HISS gives N on O's site near the interface of SiO2 on Si(001) (0.3 Å into the Si from interface 2, at a site bonded to 2 Si) (remark: one site in one model; includes a wider rearrangement of the stack; its depth differs with its charge; the same calculation in HSE06 missed its lab check) an effective correlation energy U (charge 0) of 0.12 eV. r2SCAN+rVV10 predicts that a 6-layer stack of BN in Ab Bc Ca Bc Ca Ab stacking (sites lettered from the bottom, anions in capitals) (remark: not checked against measurements) has a share of the valence band maximum on layer 6 from the bottom of 0.00 %, a conduction band minimum relative to the vacuum above (at M) of -1.040 eV, a share of the conduction band minimum on layer 1 from the bottom of 1 %, a share of the conduction band minimum on layer 2 from the bottom of 2 %, a share of the conduction band minimum on layer 3 from the bottom of 14 % and a share of the conduction band minimum on layer 4 from the bottom of 22 %. r2SCAN+rVV10 predicts that a C atom (in C12H29N3Ta; bonded to 2 H, N and C; one of 4 alike) of the adsorbed product of the step O-H* + Ta(NtBu)(NEt2)3 → O-Ta(NtBu)(NEt2)2* + HNEt2 on non-crystalline Ta$_2$O$_5$ carrying 4.7 OH per nm² of surface (surface coverage 0.79 nm⁻²) (remark: one small patch, and a learned potential made the glass; the surface is metastable, as it has a lower form; the product may have lower forms) has a shortest bond length C-H of 1.09 Å, a longest bond length C-H of 1.10 Å, a bond length C-N of 1.46 Å, a bond length C-C of 1.52 Å and a height above the adsorbate-free surface's top heavy atom of 0.6 Å. HSE06-D3(BJ)//r2SCAN+rVV10 gives the ligand transfer F* + GaCl3 → Cl* + GaFCl2, which hands Cl to a top Li atom (originally bonded to 5 F) on LiF(100) (1.18 nm² cell) (remark: not checked against measurements) an adsorption energy before reaction (negative if bound) of -1.54 eV and a reaction energy (from the separated reactants to the separated products, in the surface's lowest form found) of 0.52 eV. DFT (r2SCAN) gives an O atom (bonded to 3 Ga; 3.55 Å from the defect) at an O vacancy holding one H (charge -1; as H on metal; the missing O was bonded to 1 In, 1 Ga and 1 Zn; nearest metals In at 1.8 Å, Zn at 2.1 Å, Ga at 2.3 Å, In at 3.2 Å and In at 3.3 Å) in non-crystalline In–Ga–Zn oxide with [In]:[Ga]:[Zn] = 2:3:1 (remark: such values missed their lab check; a learned potential made the glass; it may ionize in a larger cell; metals trap two of the electrons, and in HSE06 such forms are almost never as stable as charge +1; includes a lasting rearrangement of the glass) a quadrupole coupling C_Q of ¹⁷O of 5.80 MHz and a field-gradient asymmetry η of 0.20. transition-state theory on HSE06-D3(BJ)//r2SCAN+rVV10 predicts that the etch step *Ga + *NH + HF(g) + NH3(g) → *Ga-F + *NH-H + NH3(g) (HF splitting its H-F bond over Ga and NH, with NH3 as the proton's relay) on GaN(10$\bar{1}$0) with each surface Ga terminated by one F and each surface N by one H (0.99 nm² supercell) (remark: not checked against measurements; a barrierless path may exist; a higher saddle may lie on the way; the products lie above the transition state; the saddle covers only a later part of the step) has a log10 of the rate constant of crossing the barrier in s⁻¹ (from the start of the path, 25 °C) of -11.5, a log10 of the rate constant of crossing the barrier in s⁻¹ (from the start of the path, 250 °C) of -1.2 and a log10 of the rate constant of crossing the barrier in s⁻¹ (from the start of the path, 600 °C) of 4.3. DFT (PBEsol) predicts that Pb segregated at the Σ5 (210)[001] symmetric tilt grain boundary in bcc Mo (one segregated atom for every 0.89 nm² of boundary) (remark: only its sign in r2SCAN was checked against measurements) has a Rice-Wang change in the work of separation per solute atom (negative if embrittling) (solute left where the cleavage finds it) of -1.95 eV. DFT-LDA predicts that polar orthorhombic (Pca21) Hf$_{0.5}$Zr$_{0.5}$O$_2$ with Sn on 6.25% of the cation sites (epitaxially strained to the (001) plane of the polar phase at -2% biaxial strain, in its own lowest-energy orientation, single Hf$_{15}$Zr$_{15}$Sn$_2$O$_{64}$ SQS) (remark: not checked against measurements) has an energy relative to the polar Pca21 film of -23.3 meV per formula unit. r2SCAN+rVV10 gives a non-bridging O bonded to one Si, replaced by Cl, near the interface of a-SiO$_2$ on single-layer MoS$_2$ (within non-crystalline SiO$_2$, 1.5 Å from interface no. 1) (remark: one site in one model; shallow levels aren't counted) a stable charge across the gap of monolayer MoS2 of 0.00 e. RPBE//rev-vdW-DF2 gives the reaction ZrCp2Cl2* + Si* → ZrCp2Cl* + SiCl* on Si-terminated ZrSi2(021) (axes c < a < b) (remark: this method puts whole depositions too far uphill) a reaction energy (each species adsorbed separately) of -0.36 eV. DFT (r2SCAN) gives an In vacancy near the interface of Al2O3 on In-terminated InP(001) (0.2 Å into the InP from interface 1, the upper cation-terminated (001) face of InP against Al2O3, at a site bonded to 3 O + 2 P, Fermi level at the VBM of InP, against tetragonal In) (remark: one site in one model; the defect moves or rebonds away from this site; includes a wider rearrangement of the stack; not checked against measurements) a formation energy (charge +1) of 2.04 eV. ωB97M-V/C-PCM//B3LYP-D4 predicts that Ti–O bond cleavage in Ti(OH)$_3$-OTi(OH)$_3$ (TiO$_2$ cluster model) by acetic acid in aqueous solution (3 additional explicit waters, etchant concentration 1 mol/L, via initial coordination of the entering group to the metal) (remark: this method missed its lab check; includes the metal's uptake of water; the metal may hold too few waters; forms with a further bridge, which can be much lower, were left out) has a Gibbs energy of the reactant complex relative to the separated reactants (25 °C) of -8.3 kJ/mol, a Gibbs energy of the first transition state relative to the separated reactants (Ti-O forms, 25 °C) of -1.4 kJ/mol, a Gibbs energy of the first intermediate relative to the separated reactants (with the bond whole and a new group other than water on the metal, 25 °C) of -22.3 kJ/mol, a Gibbs energy of the second transition state relative to the separated reactants (H transfer, 25 °C) of -2.3 kJ/mol, a Gibbs energy of the second intermediate relative to the separated reactants (with the bond whole and a new group other than water on the metal, 25 °C) of -15.5 kJ/mol and a Gibbs energy of the product complex relative to the separated reactants (25 °C) of 19.7 kJ/mol. rev-vdW-DF2//r2SCAN+rVV10 predicts that the ligand transfer F* + AlH(CH3)2 → H* + AlF(CH3)2, which hands H to a top Zr atom (originally bonded to 5 F and 3 O) on fluorinated monoclinic ZrO2(-111), with 18.0 F per nm² (1.33 nm² cell) (remark: not checked against measurements; the product has a lower form; the starting site has a lower form; the surface is metastable, as it has a lower form) has a reaction energy (from the separated reactants to the separated products) of 0.55 eV and a desorption energy of the gaseous product of 1.57 eV. r2SCAN+rVV10 predicts that the band of the Si-O stretch of O bonded to Hf and Si (one mode per cell) at the reacting site after the step O-H* + SiMe3Cl → O-SiMe3* + HCl on hydroxylated monoclinic HfO2(-111), with 2.3 terminal OH and 2.3 bridging OH per nm² (1.3 nm² cell) (remark: not checked against measurements; the product may have lower forms) has an infrared intensity (per cell, field normal to the surface) of 170 km/mol. LAK ΔSCF on r2SCAN geometries predicts that an added C atom (bonded to 1 N at 1.39 Å and 4 Ti at 2.15 to 2.25 Å; in the electrode's outer plane) at C on O's site (in the electrode's outer plane) in a stack of amorphous Ta$_2$O$_5$ sandwiched between TiN(001) electrodes with 5.2 additional O atoms/nm² (remark: atoms' shifts narrowly missed their lab check; one small model of the interface; includes a wider rearrangement of the stack; atoms move off their sites; the oxide's binding energies are probably too high) has a core-level C 1s binding energy (from the Fermi level, calibrated to one measured line) of 283.50 eV. DFT (r2SCAN) predicts that a Ga atom (bonded to 4 O at 1.82 to 1.86 Å) (the lower in coupling of 2 such) in Ga$_2$O$_3$ with an amorphous structure (pristine structure from quench run 8) (remark: such values missed their lab check; a learned potential made the glass) has a quadrupole coupling C_Q of ⁷¹Ga of -13.7 MHz and a field-gradient asymmetry η of 0.51.